First-principles data

| compound | space group | functional | result |
|---|---|---|---|
| Pt2IrRhLa8 | P2/m | r²SCAN | number of electrons in occupied 5d states per Ir atom 7.9; mean energy of the filled iridium 5d states measured from the Fermi level -2.98 eV; number of electrons in occupied 5d states per Pt atom 8.8; mean energy of the filled platinum 5d states measured from the Fermi level -3.93 eV |
| Ga2TeSe2 | Cc | r²SCAN+rVV10 shifted to the HSE06 gap | calculated absorption onset energy minus bandgap 0.12 eV; direct absorption onset at α = 10 μm⁻¹ 2.32 eV; direct optical absorption coefficient α at λ = 589 nm 6.6 per μm; ideal solar cell efficiency η (thickness L = 0.5 μm, direct absorption) 27.8 % |
| YMn3B4O12 | R3 | r²SCAN+U | number of electrons in occupied 4d states per Y atom 1.1; mean energy of the filled yttrium 4d states measured from the valence band edge -3.98 eV; number of electrons in occupied 3d states per Mn atom 4.9; mean energy of the filled manganese 3d states measured from the valence band edge -3.76 eV; number of electrons in occupied 2p states per B atom 1.0; mean energy of the filled boron 2p states measured from the valence band edge -5.51 eV |
| Al2InGe2 | P-3m1 | r²SCAN | Im ε_inter at ħω = 3 eV 23; Im ε_inter at ħω = 5 eV 5.9 |